DFT results

With r²SCAN, we obtain for a Si dangling bond (backed by two Ge and one Si) near the interface of HfO2/SiO2 on Si0.75Ge0.25(001) strained to Si (0.6 Å into the Si0.75Ge0.25 from interface 4, the lower (001) face of Si0.75Ge0.25 against SiO2) (remark: one site in one model; the same calculation in HSE06 failed its lab check on Si and SiC) a transition level above valence band of Si0.75Ge0.25 (0/-1) of 0.28 eV.

With HSE, we obtain for V_O near the SiO2/Si0.75Ge0.25(001) interface, Si0.75Ge0.25 strained to Si (0.2 Å into the Si0.75Ge0.25 from interface 2, at a site bonded to 2 Si) (remark: one site in one model; one charge is only metastable; a charge may be bound only by the small cell; this method missed its lab check) a transition level above valence band of Si0.75Ge0.25 (+2/+1) of -1.04 eV, a transition level below conduction band of Si0.75Ge0.25 (+2/+1) of 1.96 eV, a transition level above valence band of amorphous SiO2 (+2/+1) of 3.34 eV, a transition level below conduction band of amorphous SiO2 (+2/+1) of 4.13 eV, a transition level above valence band of Si0.75Ge0.25 (+1/0) of -1.01 eV and a transition level below conduction band of Si0.75Ge0.25 (+1/0) of 1.92 eV.